crystal  case  method  remark  result
OH-terminated amorphous SiO2 (4.1 OH nm⁻²)  reaction [C5H8O2]H* + RuO4 → [C5H8O2]ORuO2(OH)* at a full inhibitor layer of pivalic acid (bound by tBuCOOH + OH* → C5H9O2* + H2O; 2.8 per nm²), 1.45 nm² cell  r2SCAN+rVV10  one patch of a glass that a learned potential made; the slab has a lower form  q_Bader of the reacting C atom at the transition state -0.09 e; q_Bader of the reacting H atom at the transition state 0.41 e
InGaZnO4 (amorphous, low density, 5.53 g/cm³)  O atom (bonded to 1 Ga and 2 Zn; 3.47 Å from the defect) at interstitial H (charge +1; as a hydroxyl; nearest metals In at 2.5 Å, Zn at 2.6 Å, Zn at 2.8 Å, Ga at 2.9 Å and Zn at 3.2 Å)  r2SCAN  not checked against measurements; a learned potential made the glass; without the cell's charged background, about 0.2 eV higher per unit of positive charge; with the core hole its sign may differ  O 1s BE shift (initial state only) vs. mean O BE of the defect-free film -0.12 eV; initial-state O 1s core-level binding energy shift relative to the same atom in the defect-free structure -0.01 eV
CH3C(CH2)(CH3)N on Si-terminated tetragonal MoSi2(112)  -  rev-vdW-DF2  this method missed its lab check; the surface itself rearranges  formation energy taking CH4(g), NH3(g) and H2(g) as reference states 1.82 eV
amorphous In-Ga oxide (In:Ga = 1:1)  O atom (bonded to 2 In and 1 Ga; 1.88 Å from the defect) at interstitial H (charge -1; as a hydroxyl; nearest metals Ga at 2.5 Å, In at 2.6 Å, Ga at 2.8 Å, In at 3.2 Å and In at 3.3 Å)  r2SCAN  such values missed their lab check; a learned potential made the glass; metals trap two of the electrons, and in HSE06 such forms are almost never as stable as charge +1  nuclear quadrupole coupling constant C_Q of ¹⁷O -4.77 MHz; quadrupolar asymmetry 0.56
Mo(110) (clean surface)  surface Mo atom (bonded to 10 Mo, and to N and Si of the adsorbate; 0.1 Å above the adsorbate-free surface's top heavy atom) beside intact adsorbed SiH3(NiPr2), coverage 0.89 per nm²  r2SCAN+rVV10  at best metastable, as a reacted form is lower  minimum Mo–Mo bond length 2.70 angstrom; upper end of the Mo–Mo bond-length range 3.20 angstrom; bond length between surface Mo and adsorbate N 2.43 angstrom; bond length between surface Mo and adsorbate Si 2.78 angstrom
N2 on the rutile SnO2(110) facet, hydroxylated with 4.7 terminal and 4.7 bridging OH per nm²  coverage 0.78 per nm², intact  RPBE-D3//r2SCAN+rVV10  not checked against measurements; depends on the slab's thickness  E_slab+ads − E_slab − E_ads,free -0.14 eV
Zn(hfac) adsorbed on Ir(111)  hfac: hexafluoroacetylacetonate  rev-vdW-DF2  -  length of the longest C-F bond within the adsorbed species 1.36 angstrom
a 4-atom Zn cluster on bare AlN(10-10)  unreacted with the surface  HSE06+D3(BJ)//r2SCAN+rVV10  the same calculation in r2SCAN+rVV10 missed its lab check  energy of the heaped or upright form less the flat-lying form 0.38 eV